Calculated properties

Compound; Symmetry; Case; Method; Result
C2Hf4N3Nb; C2/m; neutral nitrogen vacancy (next to 4 Hf and 2 Nb), 30-atom cell; HLE17; electronic density of states near the Fermi level (within about 0.4 eV) 0.333 states/eV per atom
AsPd2SiSr; I4mm; -; r2SCAN+D3(BJ); electronic density of states near the Fermi level (within about 0.4 eV) 0.453 states/eV per atom
molybdenum diarsenide (MoAs2); Cmc21; neutral arsenic vacancy (4-fold site), 36-atom cell; PBEsol; electronic density of states near the Fermi level (within about 0.4 eV) 0.411 states/eV per atom
C2MoSi; P-4m2; -; rSCAN; electronic density of states near the Fermi level (within about 0.4 eV) 0.630 states/eV per atom
Ag6Ca3SiSn5; Fmm2; -; PBEsol; "electronic density of states near the Fermi level (within about 0.4 eV) 0.342 states/eV per atom; enthalpy of mixing ΔH_mix from the I4/mmm end members CaAg2Si2 and CaAg2Sn2 8.715 meV per atom"
Nb2NiSi2; Immm; -; LDA; electronic density of states near the Fermi level (within about 0.4 eV) 0.356 states/eV per atom
AsCu3Se4; P-43m; phosphorus-for-selenium substitution, 25% P; HSE06; electronic density of states near the Fermi level (within about 0.4 eV) 0.355 states/eV per atom
La5Si2Te; Fmmm; neutral La vacancy (site 2 of 3), 32-atom cell; HSE06; electronic density of states near the Fermi level (within about 0.4 eV) 0.818 states/eV per atom
AuInY; P31m; -; HSE06; electronic density of states near the Fermi level (within about 0.4 eV) 0.331 states/eV per atom
Ca3RhZn3; P-1; neutral zinc vacancy (7-fold site), 28-atom cell; HISS; electronic density of states near the Fermi level (within about 0.4 eV) 0.462 states/eV per atom
CuFe3Ni2Pd; P1; -; PBEsol; "electronic density of states near the Fermi level (within about 0.4 eV) 0.865 states/eV per atom; spin polarization near the Fermi level -51.42 %; highest spin moment of any atom 2.702 μ_B; enthalpy of mixing ΔH_mix from the P-1 end members PdCu4Ni2 and PdFe4Ni2 -1.356 meV per atom"
NbS; P3m1; B substituting for S, 1 in 18; GAM; electronic density of states near the Fermi level (within about 0.4 eV) 0.604 states/eV per atom
AsTi2; P31m; molybdenum-for-titanium substitution (11-fold site), 1 in 18; HSE06; electronic density of states near the Fermi level (within about 0.4 eV) 0.550 states/eV per atom
Ca6PdSb2; P-62m; -; rMS-RPBEl; electronic density of states near the Fermi level (within about 0.4 eV) 0.571 states/eV per atom
PtSi2; Pnnm; -; HSE06; electronic density of states near the Fermi level (within about 0.4 eV) 0.246 states/eV per atom
δ′-dititanium nitride; -; silicon-for-titanium substitution, 5% Si; PBEsol; electronic density of states near the Fermi level (within about 0.4 eV) 0.484 states/eV per atom
Ag2Al5Ca2Ga; Amm2; -; PBEsol; "electronic density of states near the Fermi level (within about 0.4 eV) 0.347 states/eV per atom; enthalpy of mixing ΔH_mix from the I4mm end members CaAgGa3 and CaAgAl3 -22.34 meV per atom"
Ca2GeIn2Sr; Cmcm; -; r2SCAN+D3(BJ); electronic density of states near the Fermi level (within about 0.4 eV) 0.410 states/eV per atom
Ga3Hf3Zn; C2/m; -; WC; electronic density of states near the Fermi level (within about 0.4 eV) 0.502 states/eV per atom
SrMg2InSn; I4mm; Na substituting for Sr, 1 in 9; r²SCAN; electronic density of states near the Fermi level (within about 0.4 eV) 0.243 states/eV per atom
Au2CrPd; P4/mmm; -; r²SCAN; "electronic density of states near the Fermi level (within about 0.4 eV) 0.596 states/eV per atom; spin polarization near the Fermi level 73.64 %; shear modulus (VRH average) 42.62 GPa; modulus of elasticity (Hill average) 116.7 GPa; C11 186.5 GPa; C12 120.6 GPa"
Al8CaNi4; C2/m; neutral nickel vacancy, 26-atom cell; PBEsol; electronic density of states near the Fermi level (within about 0.4 eV) 0.364 states/eV per atom
Al2Fe9Ga; P-3m1; -; HSE03; "electronic density of states near the Fermi level (within about 0.4 eV) 0.509 states/eV per atom; spin polarization near the Fermi level -46.67 %; highest spin moment of any atom 3.028 μ_B; enthalpy of mixing ΔH_mix from the Pm-3m end members Fe3Ga and Fe3Al 0.737 meV per atom"
AsSZr; C2/m; neutral zirconium vacancy, 30-atom cell; r²SCAN; electronic density of states near the Fermi level (within about 0.4 eV) 0.260 states/eV per atom